First-principles data

We ran r²SCAN+rVV10 on an O atom (in ClMoO2; bonded to Mo, and to Hf of the surface; O-Mo 1.72 Å, O-surface Hf 2.29 Å) of the adsorbed product of the step MoO2Cl2 → MoO2Cl* + Cl* on clean m-HfO2(-111) (coverage 0.76 per nm²) (remark: the product may have lower forms) and found that its vertical distance above the highest heavy atom of the adsorbate-free surface is 1.0 Å. When a Cl atom (in CH3Cl2HfO; bonded to Hf; Cl-Hf 2.39 Å) of the adsorbed product of the step O-HfCl3* + MeOH → O-HfCl2(OMe)* + HCl (earlier: HfCl4 binds at O-H and loses Cl as HCl) on (101)-oriented α-cristobalite SiO2 with a single-silanol surface concentration of 4.9 × 10¹⁴ cm⁻² (coverage 0.61 per nm²) is calculated with r²SCAN+rVV10 (remark: the product may have lower forms), the vertical distance above the highest heavy atom of the adsorbate-free surface is 2.2 Å.